| Compound | Symmetry | Theory | Fermi-level density of states [per eV per atom] |
|---|---|---|---|
| Al3CoNb3Ge2 | P-62m, no. 189 | DFT (r2SCAN) | 0.28 |
| CsCaC2O6 | C2/c, no. 15 | DFT (r2SCAN) | 0.52 |
| Ga12ZnAg3 | P4/mmm, no. 123 | DFT (r2SCAN) | 0.36 |
| ZrMn | Fd-3m | DFT (r2SCAN) | 0.71 |
| Ga12AgSc3 | P4/mmm, no. 123 | DFT (r2SCAN) | 0.36 |
| RbPbMoO5 | C2/c | DFT (r2SCAN) | 0.063 |
| TiHfAsP | P-6m2, no. 187 | DFT (r2SCAN) | 0.31 |
| RbMo3S3 | P63/m | DFT (r2SCAN) | 0.007 |
| Ti6VMn2 | C2/m | DFT (r2SCAN) | 0.99 |
| MnGa3 | Pnma | DFT (r2SCAN) | 0.32 |
| Al5NiFe | Amm2, no. 38 | DFT (r2SCAN) | 0.19 |
| Al3Ag2 | R-3m, no. 166 | DFT (r2SCAN) | 0.27 |
| La3SbN | P63/mmc, no. 194 | r²SCAN+rVV10 | 0.60 |
| RhTbSb | Pnma, no. 62 | DFT (r2SCAN) | 0.47 |
| Am2CoO4 | P-1, no. 2 | r²SCAN+U | 0.40 |
| Sc2Rh5ZnGe2 | P4/mbm | DFT (r2SCAN) | 0.19 |
| V5MoAl2 | P-4m2 | DFT (r2SCAN) | 0.90 |
| Sn3Au2La | C2/m, no. 12 | DFT (r2SCAN) | 0.30 |
| SrCu7Zn5 | Imm2 | DFT (r2SCAN) | 0.31 |
| RhNi2Y6 | Immm, no. 71 | DFT (r2SCAN) | 0.79 |
| Mn6CoIr | Amm2 | DFT (r2SCAN) | 0.45 |
| V6YGe6 | P6/mmm, no. 191 | DFT (r2SCAN) | 0.28 |
| CoPuC2 | Amm2, no. 38 | DFT (r2SCAN) | 0.32 |
| hexagonal OsB2 | - | DFT (r2SCAN) | 0.31 |